Relaxed structures from a DFT study of the In vacancy at the P core of the 30° Shockley partial in InP (F-43m)

They can include metastable forms and reference structures, such as a clean host or a free molecule. Learned potentials proposed many of the starting structures, and made any amorphous part.

The defect in the dipole's cell (In287P288, charge -1), relaxed in r2SCAN:
575
Lattice="22.3452 -20.4671 0.9988 21.172 20.4671 -0.9253 0 0 16.707" pbc="T T T"
P 13.01 9.765 -0.409
In 27.564 7.23 -0.253
P 27.527 9.785 -0.252
In 15.435 10.623 -0.276
In 29.919 10.682 -0.336
P 17.91 6.39 -0.23
P 25.159 6.372 -0.194
In 20.328 7.228 -0.193
P 20.289 9.781 -0.205
In 22.704 10.627 -0.199
P 15.462 13.185 -0.248
P 22.694 13.179 -0.155
In 17.887 14.041 -0.168
In 25.103 14.032 -0.188
In 25.235 3.817 -0.136
P 17.958 16.599 -0.072
P 25.109 16.578 -0.09
In 22.948 0.409 0.019
In 20.386 17.466 -0.048
In 27.998 -2.995 0.229
In 13.387 -2.923 0.16
In 11.117 -6.347 0.442
P 11.037 -3.805 0.392
P 32.973 -3.755 0.367
In 32.947 -6.338 0.482
P 8.734 -7.248 0.629
In 6.325 -3.004 0.782
In 35.412 -2.929 0.851
P 6.505 -0.464 0.958
In 4.164 0.413 0.966
P 42.961 -0.442 1.108
In 40.571 0.427 1.173
P 4.466 2.96 1.245
P 35.618 -0.395 1.283
In 6.963 3.682 1.286
P 6.964 6.278 1.41
In 35.929 3.902 1.521
P 35.968 6.456 1.558
In 9.39 7.126 1.587
P 33.527 3.132 1.69
In 31.154 7.306 1.705
P 31.133 9.851 1.733
In 11.796 10.65 1.659
P 9.774 -0.542 1.808
P 11.924 2.944 1.752
P 14.262 6.386 1.766
P 28.774 6.388 1.829
P 16.66 9.788 1.824
In 26.317 10.627 1.844
In 14.324 3.833 1.86
In 28.838 3.827 1.888
P 21.534 6.369 1.902
In 16.683 7.231 1.85
In 23.946 7.218 1.894
P 23.908 9.773 1.886
In 19.08 10.635 1.882
P 19.089 13.192 1.924
P 26.302 13.177 1.887
In 21.505 14.046 1.942
P 31.267 -0.462 1.977
In 12.046 0.411 2.044
P 19.196 2.973 1.954
P 26.44 2.961 1.956
In 21.611 3.813 1.967
P 21.555 16.602 2.042
In 23.969 17.471 2.016
P 24.179 -0.454 2.102
P 16.847 -0.412 2.086
In 19.277 0.419 2.083
In 26.581 0.405 2.067
P 19.537 -17.477 2.303
In 21.952 -16.627 2.256
P 22.013 -14.066 2.34
In 24.437 -13.231 2.344
P 19.576 -7.231 2.348
In 21.992 -6.4 2.333
P 21.923 -3.843 2.25
P 14.611 -3.749 2.296
In 17.035 -2.964 2.251
In 24.34 -3.007 2.262
In 33.508 0.663 2.333
In 17.2 -13.176 2.4
P 24.45 -10.668 2.372
P 17.195 -10.619 2.423
In 19.608 -9.789 2.374
In 26.878 -9.841 2.416
P 26.86 -7.277 2.381
In 14.702 -6.322 2.403
P 29.233 -3.86 2.351
In 31.651 -2.962 2.391
P 31.742 -10.748 2.549
In 12.355 -9.736 2.542
In 29.282 -6.421 2.456
In 9.897 -2.947 2.534
P 12.305 -7.173 2.551
P 34.162 -7.238 2.597
In 7.529 -6.425 2.734
In 36.593 -6.405 2.828
P 7.541 -3.894 2.817
P 36.653 -3.843 2.921
In 39.101 -3.006 3.022
P 3.002 -0.437 3.088
In 7.82 0.389 3.056
P 39.368 -0.455 3.242
In 0.613 0.427 3.158
In 36.979 0.383 3.353
P 8.125 2.925 3.465
P 37.101 2.971 3.574
P 10.597 6.293 3.734
In 34.771 7.307 3.656
In 10.576 3.706 3.767
In 32.387 3.994 3.806
P 32.35 6.524 3.796
In 13.006 7.207 3.833
P 13.011 9.781 3.772
In 29.927 10.662 3.838
In 27.564 7.233 3.919
P 27.527 9.787 3.923
In 15.434 10.636 3.902
P 15.453 13.199 3.93
P 15.546 2.973 3.974
P 30.046 2.963 3.963
In 17.966 3.821 4.027
In 25.229 3.812 4.036
P 17.901 6.376 3.95
P 25.16 6.369 3.978
In 20.32 7.221 3.985
P 20.291 9.778 3.971
In 22.705 10.63 3.978
P 22.708 13.187 4.021
In 17.878 14.045 4.014
In 25.119 14.045 3.987
In 30.127 0.381 4.104
P 22.826 2.959 4.06
P 17.935 16.603 4.119
P 25.164 16.602 4.081
In 20.358 17.468 4.136
P 27.738 -0.468 4.191
P 20.543 -0.439 4.161
In 15.639 0.422 4.194
In 22.951 0.404 4.166
P 23.155 -17.48 4.338
In 25.591 -16.639 4.33
P 18.277 -3.823 4.333
In 20.69 -2.991 4.319
P 13.213 -0.412 4.266
In 18.323 -16.618 4.4
P 25.651 -14.078 4.433
In 20.803 -13.21 4.433
P 23.206 -7.254 4.43
In 18.352 -6.379 4.427
P 25.563 -3.867 4.37
In 13.439 -2.957 4.436
In 27.984 -3.013 4.413
P 18.389 -14.051 4.477
In 28.091 -13.269 4.482
P 28.107 -10.695 4.51
P 20.811 -10.647 4.462
In 15.983 -9.757 4.51
In 23.232 -9.814 4.457
P 15.938 -7.198 4.477
In 25.631 -6.425 4.458
P 32.988 -3.742 4.54
P 13.583 -10.611 4.597
In 30.532 -9.837 4.615
P 30.538 -7.257 4.56
In 11.1 -6.332 4.667
In 32.952 -6.328 4.655
P 11.035 -3.758 4.689
P 8.73 -7.261 4.809
In 6.409 -3.022 4.935
In 35.453 -2.969 5.02
P 6.639 -0.465 5.144
In 33.595 0.659 5.132
In 4.237 0.42 5.181
P 42.89 -0.438 5.293
In 40.5 0.433 5.373
P 4.439 2.977 5.436
P 35.839 -0.469 5.485
In 6.875 3.824 5.51
P 6.937 6.38 5.612
In 35.955 3.918 5.677
P 35.972 6.472 5.737
In 9.372 7.193 5.787
In 11.798 10.668 5.838
P 11.852 2.881 5.931
P 33.571 3.112 5.865
P 14.24 6.359 5.943
In 31.145 7.3 5.904
P 31.13 9.84 5.917
In 14.278 3.795 6.027
In 28.825 3.824 6.029
P 28.765 6.384 6.001
In 16.666 7.217 6.023
P 16.653 9.777 5.997
In 26.316 10.62 6.021
P 19.207 2.973 6.12
P 26.43 2.956 6.126
In 21.617 3.817 6.14
P 21.539 6.371 6.077
In 23.951 7.217 6.067
P 23.907 9.771 6.062
In 19.075 10.626 6.056
P 19.089 13.184 6.096
P 26.297 13.171 6.067
In 21.505 14.043 6.114
P 16.962 -0.432 6.241
P 31.473 -0.39 6.18
In 19.359 0.421 6.245
P 21.557 16.6 6.206
In 23.97 17.47 6.178
P 24.141 -0.461 6.277
In 26.535 0.4 6.259
In 21.941 -16.621 6.43
P 21.906 -3.844 6.425
In 17.084 -2.984 6.429
In 24.327 -3.013 6.439
P 19.522 -17.473 6.477
P 22.012 -14.06 6.515
In 24.436 -13.22 6.521
P 24.455 -10.659 6.547
P 19.562 -7.226 6.525
In 21.982 -6.401 6.51
P 14.69 -3.835 6.498
P 29.261 -3.84 6.524
In 12.103 0.383 6.513
In 17.203 -13.161 6.574
P 17.185 -10.601 6.603
In 19.603 -9.784 6.551
In 26.886 -9.834 6.593
P 26.872 -7.267 6.557
In 14.741 -6.39 6.59
In 29.297 -6.408 6.631
In 31.68 -2.917 6.567
P 31.736 -10.699 6.737
In 12.372 -9.809 6.701
P 12.349 -7.265 6.691
P 34.16 -7.224 6.776
In 7.528 -6.454 6.917
In 9.917 -3.097 6.916
In 36.592 -6.401 7.018
P 7.522 -3.913 7.021
P 36.64 -3.843 7.129
In 39.078 -2.986 7.212
P 2.97 -0.436 7.234
In 0.588 0.432 7.304
In 7.665 0.434 7.309
P 39.31 -0.432 7.464
In 36.919 0.465 7.605
P 8.092 2.954 7.618
P 9.936 -0.626 7.754
P 37.102 3.025 7.762
In 34.762 7.304 7.847
In 10.56 3.731 7.941
P 10.587 6.31 7.91
P 13.009 9.785 7.947
In 32.371 3.909 7.957
P 32.358 6.463 7.967
In 13.004 7.212 8.007
In 29.912 10.645 8.018
P 15.574 2.979 8.129
P 30.007 2.994 8.129
P 17.908 6.388 8.121
In 27.561 7.216 8.099
P 20.29 9.781 8.148
P 27.518 9.77 8.101
In 15.436 10.631 8.077
P 15.462 13.192 8.106
In 30.177 0.444 8.208
P 22.832 2.958 8.235
In 17.987 3.838 8.188
In 25.236 3.812 8.214
P 25.155 6.366 8.157
In 20.328 7.227 8.16
In 22.704 10.627 8.155
P 22.696 13.181 8.198
In 17.886 14.044 8.185
In 25.105 14.031 8.166
P 27.783 -0.451 8.333
In 15.856 0.443 8.349
P 17.951 16.601 8.281
P 25.121 16.582 8.255
In 20.375 17.47 8.309
P 20.546 -0.438 8.364
In 22.951 0.403 8.36
P 23.137 -17.477 8.517
In 25.566 -16.628 8.524
P 25.573 -3.861 8.54
P 18.279 -3.825 8.54
In 20.693 -2.991 8.508
P 13.518 -0.475 8.482
In 18.337 -16.606 8.584
P 25.64 -14.068 8.617
In 20.809 -13.206 8.612
P 20.817 -10.644 8.635
In 23.238 -9.812 8.636
P 23.212 -7.251 8.602
In 18.35 -6.382 8.618
In 25.638 -6.423 8.634
In 13.534 -3.032 8.624
In 27.995 -2.999 8.579
P 18.393 -14.041 8.651
In 28.071 -13.24 8.7
P 28.099 -10.674 8.706
In 15.973 -9.762 8.707
P 30.533 -7.252 8.748
P 15.932 -7.199 8.702
P 32.973 -3.749 8.722
P 13.566 -10.604 8.808
In 30.528 -9.83 8.815
In 11.171 -6.56 8.836
In 32.948 -6.331 8.839
P 11.218 -4.048 8.845
P 8.736 -7.287 8.985
In 6.345 -3.025 9.12
In 35.412 -2.924 9.205
P 6.391 -0.467 9.292
In 4.058 0.445 9.384
P 42.946 -0.44 9.48
In 40.559 0.431 9.534
P 35.62 -0.39 9.635
P 4.42 2.984 9.621
In 6.881 3.793 9.713
P 6.937 6.353 9.806
In 35.93 3.902 9.877
P 35.968 6.457 9.919
P 9.973 -0.644 10.003
P 33.527 3.132 10.047
In 9.378 7.154 9.994
In 11.796 10.657 10.021
P 11.926 2.926 10.062
P 14.261 6.386 10.111
In 31.154 7.3 10.062
P 31.133 9.845 10.094
In 14.333 3.834 10.184
In 28.838 3.825 10.242
P 28.773 6.385 10.183
In 16.684 7.233 10.199
In 23.953 7.223 10.246
P 16.659 9.789 10.176
P 23.912 9.777 10.239
In 19.079 10.635 10.235
In 26.32 10.628 10.198
P 26.306 13.178 10.237
P 31.265 -0.46 10.331
P 19.216 2.977 10.289
P 26.441 2.96 10.308
In 21.626 3.822 10.312
P 21.542 6.376 10.254
P 19.087 13.191 10.276
In 21.504 14.044 10.296
In 26.582 0.404 10.417
P 21.552 16.599 10.389
In 23.966 17.465 10.367
P 24.181 -0.454 10.45
P 16.972 -0.422 10.488
In 12.23 0.423 10.49
In 19.372 0.428 10.459
In 21.945 -16.622 10.622
P 21.926 -3.844 10.601
In 17.088 -2.975 10.639
In 24.344 -3.008 10.612
P 19.531 -17.473 10.659
P 22.011 -14.061 10.698
In 24.435 -13.228 10.715
P 24.449 -10.666 10.732
In 19.609 -9.791 10.727
P 26.859 -7.277 10.743
P 19.577 -7.233 10.701
In 21.994 -6.401 10.685
P 29.23 -3.858 10.705
In 31.648 -2.96 10.746
In 33.507 0.663 10.687
In 17.201 -13.176 10.753
P 17.195 -10.619 10.779
In 26.878 -9.842 10.794
In 14.722 -6.351 10.808
In 29.28 -6.418 10.815
P 14.673 -3.779 10.779
In 9.97 -3.108 10.841
P 31.738 -10.727 10.928
In 12.369 -9.777 10.931
P 12.333 -7.224 10.985
P 34.161 -7.233 10.955
In 7.534 -6.428 11.082
In 36.593 -6.402 11.183
P 7.56 -3.889 11.154
P 36.651 -3.842 11.276
In 7.798 0.333 11.266
In 39.098 -3.006 11.379
P 2.977 -0.449 11.494
In 0.595 0.427 11.537
P 39.363 -0.456 11.603
In 36.975 0.381 11.71
P 8.166 2.852 11.768
P 37.099 2.969 11.93
In 34.773 7.301 12.026
In 10.621 3.628 12.114
P 10.615 6.231 12.11
P 13.008 9.766 12.126
In 32.387 3.995 12.163
P 32.35 6.525 12.154
In 13.011 7.19 12.188
In 29.932 10.689 12.192
P 15.596 3.006 12.295
P 30.045 2.966 12.319
P 17.914 6.392 12.299
P 25.167 6.377 12.332
In 20.333 7.232 12.338
In 27.571 7.244 12.273
P 20.295 9.786 12.324
P 27.535 9.799 12.278
In 15.431 10.63 12.256
In 22.71 10.635 12.332
P 15.45 13.194 12.283
In 25.123 14.048 12.341
P 22.834 2.966 12.411
In 18.014 3.844 12.363
In 25.236 3.82 12.388
P 22.711 13.189 12.372
In 17.876 14.04 12.368
P 25.174 16.599 12.415
P 27.736 -0.464 12.546
P 20.588 -0.437 12.546
In 22.985 0.412 12.531
In 30.125 0.384 12.459
P 17.936 16.598 12.472
In 20.361 17.462 12.49
In 15.781 0.478 12.554
P 23.148 -17.48 12.705
In 25.586 -16.644 12.732
P 25.564 -3.862 12.725
P 18.314 -3.833 12.715
In 20.72 -2.991 12.685
In 18.32 -16.62 12.758
P 18.388 -14.054 12.831
P 25.645 -14.083 12.808
In 20.801 -13.21 12.792
P 20.811 -10.648 12.816
In 23.231 -9.812 12.816
P 23.207 -7.252 12.784
In 18.371 -6.389 12.794
In 25.631 -6.421 12.816
In 27.984 -3.008 12.768
P 13.32 -0.305 12.775
In 28.088 -13.29 12.915
P 28.105 -10.711 12.893
In 15.993 -9.772 12.879
P 30.534 -7.256 12.922
P 15.961 -7.216 12.867
P 32.985 -3.744 12.896
In 13.403 -2.931 12.856
P 13.591 -10.619 12.989
In 30.524 -9.835 12.993
In 11.088 -6.256 13.046
In 32.949 -6.33 13.014
P 10.988 -3.658 13.102
P 8.731 -7.23 13.169
In 6.414 -2.986 13.286
In 35.451 -2.972 13.377
P 6.796 -0.468 13.487
In 4.368 0.373 13.525
In 33.592 0.657 13.487
P 42.881 -0.446 13.663
In 40.495 0.43 13.735
P 35.835 -0.472 13.841
P 4.49 2.937 13.793
In 6.982 3.622 13.93
In 35.954 3.91 14.035
P 6.973 6.235 13.989
P 35.976 6.463 14.099
P 33.569 3.109 14.219
In 9.376 7.139 14.156
In 11.793 10.648 14.194
P 12.026 2.654 14.3
P 14.247 6.338 14.292
In 31.147 7.318 14.259
P 16.652 9.772 14.35
P 31.13 9.861 14.272
In 14.37 3.777 14.385
In 28.826 3.835 14.385
P 21.543 6.375 14.431
P 28.768 6.395 14.356
In 16.671 7.211 14.376
In 23.955 7.221 14.421
P 23.91 9.773 14.416
In 19.074 10.624 14.41
In 26.317 10.627 14.375
P 19.09 13.182 14.449
P 26.294 13.173 14.421
P 31.47 -0.39 14.534
P 12.107 0.379 14.549
P 19.215 2.981 14.475
P 26.431 2.964 14.483
In 21.627 3.822 14.493
In 21.507 14.04 14.467
In 23.987 17.459 14.522
P 24.153 -0.454 14.648
P 16.989 -0.425 14.62
In 19.384 0.431 14.616
In 26.544 0.408 14.621
P 21.567 16.596 14.555
P 19.519 -17.476 14.835
In 21.937 -16.625 14.796
P 21.923 -3.843 14.791
In 17.094 -2.979 14.786
In 24.339 -3.006 14.798
P 22.006 -14.063 14.874
In 17.206 -13.172 14.932
In 24.428 -13.223 14.889
P 24.451 -10.66 14.906
In 19.609 -9.789 14.91
P 26.87 -7.266 14.915
P 19.577 -7.232 14.888
In 21.992 -6.4 14.868
P 14.693 -3.814 14.87
P 29.259 -3.836 14.879
In 31.679 -2.918 14.922
P 17.196 -10.615 14.964
In 26.88 -9.833 14.96
In 14.736 -6.374 14.952
In 29.293 -6.403 14.989
P 31.737 -10.742 15.093
In 12.361 -9.758 15.066
P 12.331 -7.202 15.065
P 34.157 -7.24 15.13
In 9.724 -2.581 15.215
In 7.515 -6.41 15.276
In 36.589 -6.41 15.372
P 7.497 -3.894 15.382
P 36.64 -3.85 15.483
In 39.08 -2.993 15.566
P 3.015 -0.451 15.553
In 0.631 0.424 15.646
P 39.306 -0.439 15.822
In 8.317 -0.085 15.823
In 36.916 0.46 15.962
P 8.26 2.634 15.985
P 37.102 3.017 16.118
P 10.626 6.209 16.231
In 34.759 7.313 16.196
In 10.628 3.599 16.298
In 32.371 3.914 16.309
P 32.357 6.469 16.317
In 13.01 7.189 16.359
P 13.263 -0.284 16.452
P 15.593 3.001 16.512
P 30.008 2.998 16.483
In 30.181 0.449 16.564
In 15.716 0.458 16.633
P 22.828 2.963 16.596
In 18.005 3.841 16.554
P 20.541 -0.435 16.738
P 27.788 -0.447 16.693
P 23.16 -17.484 16.865
In 25.599 -16.653 16.867
In 18.335 -16.612 16.941
P 25.578 -3.856 16.899
P 18.282 -3.822 16.894
In 20.695 -2.989 16.864
P 25.65 -14.088 16.963
P 18.393 -14.048 17.01
In 28.094 -13.288 17.036
In 20.805 -13.207 16.969
P 28.105 -10.71 17.049
P 20.818 -10.647 16.993
In 23.236 -9.81 16.991
P 23.215 -7.25 16.961
P 15.94 -7.206 17.043
In 18.354 -6.379 16.97
In 25.637 -6.415 16.988
In 15.977 -9.765 17.056
P 30.532 -7.262 17.096
P 13.566 -10.593 17.151
In 30.526 -9.843 17.158
